First-principles data

mercury(II) tellurite (space group P$\bar{1}$), electron transport by r²SCAN+SOC → thermoelectric power at 600 K and a carrier density of 1e+18 cm⁻³ -663 μV/K, thermoelectric power at 600 K and a carrier density of 1e+19 cm⁻³ -466 μV/K, thermoelectric power at 600 K and a carrier density of 1e+20 cm⁻³ -272 μV/K, thermoelectric power at 600 K and a carrier density of 1e+21 cm⁻³ -102 μV/K
GeSSe$_{3}$Zr (space group Cmc2$_{1}$), hole-type charge carriers by HSE06+SOC → thermoelectric power at 600 K and a carrier density of 1e+18 cm⁻³ 517 μV/K, thermoelectric power at 600 K and a carrier density of 1e+19 cm⁻³ 321 μV/K, thermoelectric power at 600 K and a carrier density of 1e+20 cm⁻³ 144 μV/K, thermoelectric power at 600 K and a carrier density of 1e+21 cm⁻³ 43 μV/K